{"formula": "the reaction Si2H6* → 2 SiH3* on Si/Ti-terminated C54-TiSi2(131) (axes a < b < c)", "xc": "harmonic transition-state theory on RPBE//rev-vdW-DF2", "log10 of the forward rate constant in s⁻¹ (200 °C)": 4.8, "log10 of the forward rate constant in s⁻¹ (300 °C)": 6.1, "log10 of the forward rate constant in s⁻¹ (400 °C)": 7.0, "log10 of the backward rate constant in s⁻¹ (300 °C, per site at unit coverages)": -3.9, "log10 of the reaction probability per collision from the gas (300 °C)": -5.0}